Simulation summary

Compound; Symmetry; Case; Theory; Remark; Lowest ω_opt(Γ) (< 0 if imaginary) [cm-1]
LiLa₂FeO₆; R3̄; -; DFT-PBEsol; not the ground state; 56.01
TiRhAu; C2/c; on the lattice of TiRhCu; PET-OMat-S (machine-learned potential); -; 91.30
Au₆BSn₂; Fm3̄m; -; GAM; -; 44.03
K2Ag2ThS4; C2/m; -; DFT-HSE06; -; 57.52